Simulation summary

According to DFT (r2SCAN), Al5 P2 Sb3 (space group Imm2) has a heat of formation of -0.40 eV/atom. According to AM05, Hg1 Se1 Te1 Zn1 (space group C2) (P1 configuration, 50% heteroatomic pairs) (remark: doubtful: it includes the strain energy of another functional's geometry) has a heat of formation of -0.29 eV/atom. At the DFT (r2SCAN) level, titanium chromium niobium oxide (TiCr$_{2}$NbO$_{8}$) (space group C222) shows a heat of formation of -2.70 eV/atom. According to r2SCAN+rVV10, vanadium titanium hafnium nitride (V$_{2}$Ti$_{3}$Hf$_{2}$N$_{7}$) (space group R3m) has a heat of formation of -1.75 eV/atom.